compound & method & result \\
\hline
Nb-doped WS2 (10^19.8 cm⁻³) grown at 1100 °C with an anion share of 0.76 & our DFT code (r²SCAN) & base-10 logarithm of the hole concentration per cm³ 19.80; acceptor ionisation energy 0.110 eV; log₁₀ of the solute saturation concentration in cm⁻³ 20.84; supersaturation expressed as a chemical potential difference -0.685 eV \\
zinc-doped GaAs with a dopant concentration of 10^17.4 cm⁻³, annealed at 400 °C after growth at 600 °C, an anion share of 0.38 and a hydrogen partial pressure of 10^−1 bar & VASP (PBEsol with hybrid band edges) & base-10 logarithm of the hole concentration per cm³ 17.36; supersaturation expressed as a chemical potential difference -0.643 eV \\
Nb-doped MoS2 (10^20.7 cm⁻³) grown at 1100 °C with an anion share of 1 & VASP (PBEsol) & base-10 logarithm of the hole concentration per cm³ 20.70; log₁₀ of the solute saturation concentration in cm⁻³ 20.89; supersaturation expressed as a chemical potential difference -0.151 eV \\
4H-SiC, doped with 10^20.2 cm⁻³ Al, grown at 2200 °C with anion share 1 & VASP (PBEsol) & base-10 logarithm of the hole concentration per cm³ 19.77; log₁₀ of the solute saturation concentration in cm⁻³ 20.70; supersaturation expressed as a chemical potential difference -0.512 eV \\
Si, doped with 10^19.82 cm⁻³ Ga, grown at 1200 °C & HSE (25% exact exchange in Si, 33% in Ge) defect energies with mass action & base-10 logarithm of the hole concentration per cm³ 19.82; log₁₀ of the solute saturation concentration in cm⁻³ 20.06; supersaturation expressed as a chemical potential difference -0.137 eV \\
Zn-doped CuI (10^16 cm⁻³) grown at 350 °C with an anion share of 0.69 & HSE (33% exact exchange) defect energies in mass action & base-10 logarithm of the hole concentration per cm³ 19.93 \\
WS2:Nb (8% WSe2, [Nb] = 10^17.4 cm⁻³, growth temperature 650 °C, anion share 0.75) & VASP (PBEsol) & base-10 logarithm of the hole concentration per cm³ 17.12; acceptor ionisation energy 0.107 eV; supersaturation expressed as a chemical potential difference -1.18 eV \\
zinc-doped GaSb with a dopant concentration of 10^19.3 cm⁻³, annealed at 350 °C after growth at 700 °C, an anion share of 0.6 and a hydrogen partial pressure of 10^−3 bar & VASP (PBEsol with hybrid band edges) & base-10 logarithm of the hole concentration per cm³ 19.30; log₁₀(compensating charge density/cm⁻³) 15.99; supersaturation expressed as a chemical potential difference -0.530 eV \\
Zn-doped GaAs (10^18.05 cm⁻³) grown at 800 °C with an anion share of 0.7 & our DFT code (r²SCAN) & base-10 logarithm of the hole concentration per cm³ 17.99; log₁₀ of the solute saturation concentration in cm⁻³ 20.67; supersaturation expressed as a chemical potential difference -1.20 eV \\
Li-doped ZnTe (10^18.3 cm⁻³) grown at 1000 °C with an anion share of 0.8 & VASP (PBEsol with hybrid band edges) & base-10 logarithm of the hole concentration per cm³ 18.06; log₁₀ of the solute saturation concentration in cm⁻³ 21.08; supersaturation expressed as a chemical potential difference -0.612 eV \\
crystal of silicon grown at 1200 °C with boron impurities at a density of 10^20.2 cm⁻³ & VASP (PBEsol with hybrid band edges) & base-10 logarithm of the hole concentration per cm³ 20.20; log₁₀ of the solute saturation concentration in cm⁻³ 19.95; supersaturation expressed as a chemical potential difference 0.148 eV \\
crystal of germanium grown at 900 °C with gallium impurities at a density of 10^20.5 cm⁻³ & VASP (PBEsol with hybrid band edges) & base-10 logarithm of the hole concentration per cm³ 20.50 \\
ZnTe, doped with 10^17.45 cm⁻³ As, grown at 700 °C with anion share 0.47 & VASP (PBEsol with hybrid band edges) & base-10 logarithm of the hole concentration per cm³ 17.36; acceptor ionisation energy 0.0495 eV; log₁₀(compensating charge density/cm⁻³) 13.26; supersaturation expressed as a chemical potential difference -0.411 eV \\
beryllium-doped GaAs with a dopant concentration of 10^17.2 cm⁻³, annealed at 450 °C after growth at 575 °C, an anion share of 0.5 and a hydrogen partial pressure of 10^−1 bar & HSE (33% exact exchange) defect energies in mass action & base-10 logarithm of the hole concentration per cm³ 17.17; supersaturation expressed as a chemical potential difference -0.774 eV \\
SnO, doped with 10^16.3 cm⁻³ Na, grown at 300 °C with anion share 1 & our DFT code (r²SCAN) & base-10 logarithm of the hole concentration per cm³ 19.35; acceptor ionisation energy 0.0606 eV; supersaturation expressed as a chemical potential difference -0.350 eV \\
CuGaSe2:Li (N_Li = 10^17.2 cm⁻³, T_growth = 900 °C, anion share = 1, Cu share = 1) & VASP (PBEsol with hybrid band edges) & base-10 logarithm of the hole concentration per cm³ 18.48; log₁₀(compensating charge density/cm⁻³) 20.46; supersaturation expressed as a chemical potential difference -1.09 eV \\